First-principles data

## strontium nitride iodide [R-3m]
r²SCAN+rVV10, averaged at 300 K results
direction-averaged hole mass: 10.58 m0

## Bi12SiO20 [I23]
r²SCAN, averaged at 300 K results
direction-averaged hole mass: 1.67 m0

## ReAlSi [Cmcm]
r²SCAN, averaged at 300 K results
direction-averaged hole mass: 0.31 m0

## chalcopyrite CuBS2
r²SCAN+rVV10, averaged at 300 K results
direction-averaged hole mass: 0.94 m0

## KAsO2 [Pbcm]
r²SCAN, averaged at 300 K results
direction-averaged hole mass: 7.21 m0

## ordered Sn0.5Ge0.5Te [R3m]
r²SCAN+rVV10, averaged at 300 K results
direction-averaged hole mass: 0.16 m0

## TlBa2NbO6 [Fm-3m]
a calculation of effective masses (r²SCAN on HSE06's structure, without spin-orbit coupling) results
direction-averaged hole mass: 0.75 m0
conduction-band density of states effective mass: 0.70 m0
minimum directional electron effective mass: 0.34 m0
maximum directional electron effective mass: 0.34 m0
splitting between the lowest and next conduction bands at the conduction band minimum: 1.28 eV
m*_DOS,h: 8.64 m0

## GaSiSe [R-3m]
a calculation of effective masses (r²SCAN on HSE06+D3's structure, without spin-orbit coupling) results
direction-averaged hole mass: 0.27 m0
conduction-band density of states effective mass: 1.13 m0
minimum directional electron effective mass: 0.33 m0
maximum directional electron effective mass: 0.33 m0
splitting between the lowest and next conduction bands at the conduction band minimum: 0.54 eV
m*_DOS,h: 0.47 m0